Calculated properties

* ZrMoSe2Te2 in P-3m1: HSE06 (remark: doubtful: it includes the strain energy of another functional's geometry) formation energy per atom -0.70 eV/atom
* monoclinic Cd₃AlGa₂Bi₃Te₃ in Cc: MS0 (remark: doubtful: it includes the strain energy of another functional's geometry) formation energy per atom -0.20 eV/atom
* rhombohedral Cd₄SnS₂Se₃ in R-3m: PBEsol formation energy per atom -0.49 eV/atom
* monoclinic Sn₇Si₅ in Pm: SCAN formation energy per atom 0.17 eV/atom
* monoclinic Cs₂HgSnS₄ in C2: MACE-MPA-0 (machine-learned potential) formation energy per atom -0.74 eV/atom
* monoclinic Nb₄Co₃Ni₃Al₂ in Pm: r²SCAN formation energy per atom -0.28 eV/atom
* tetragonal Ir₂Ni₄Al₂C in P4/mmm: SCAN+rVV10 (remark: doubtful: it includes the strain energy of another functional's geometry) formation energy per atom -0.40 eV/atom
* tetragonal TiV₂Cu in P4mm: PET-OMat-S (machine-learned potential) formation energy per atom 0.02 eV/atom
* tetragonal Al₂SbBi in P-4m2: rSCAN (remark: doubtful: it includes the strain energy of another functional's geometry) formation energy per atom -0.16 eV/atom
* rhombohedral Pb₃Sn₂S₂Te₃ in R3m: PBEsol formation energy per atom -0.39 eV/atom
* Sn3Se5Te in R3: r2SCAN+D3(BJ) formation energy per atom -0.38 eV/atom
* orthorhombic LiSbS₂ in Pnma: r2SCAN+D3(BJ) formation energy per atom -0.86 eV/atom
* ZnCdO4 in P21/c: PBEsol formation energy per atom -0.69 eV/atom
* monoclinic ordered Si₂.₅Ge₀.₅Sb₄ in Cc: PBEsol formation energy per atom 0.29 eV/atom
* monoclinic Ag₂CdSiS₂Se₂ in C2: HSE06 formation energy per atom -0.51 eV/atom
* triclinic PbTaNbO₆ in P-1, P-1 order with 33% unlike pairs: PBEsol (remark: doubtful: it relaxed to a cell whose proportions differ from the given one's by over 8%) formation energy per atom -2.52 eV/atom
* tetragonal Sc₂FeTl₄Sn₂ in I4/mmm: AM05 formation energy per atom 0.02 eV/atom
* tetragonal Ti₂CoCu in I4/mmm: PBEsol formation energy per atom -0.14 eV/atom
* Ga3Al2P4Sb in Cm: LAK (remark: doubtful: it includes the strain energy of another functional's geometry) formation energy per atom -0.53 eV/atom
* TaIr3 in R-3m: OFR2 formation energy per atom -0.70 eV/atom
* Ag2ZnGeSSe3 in Cm: PBEsol formation energy per atom -0.29 eV/atom
* monoclinic WNiRu₃ in Cm: PET-OMat-S (machine-learned potential) formation energy per atom 0.04 eV/atom
* rhombohedral Sb₄Se₃ in R-3m: MS0 (remark: doubtful: it includes the strain energy of another functional's geometry) formation energy per atom -0.12 eV/atom
* tetragonal La₂Pd₂Tl in P4/mbm: MACE-MPA-0 (machine-learned potential) formation energy per atom -0.79 eV/atom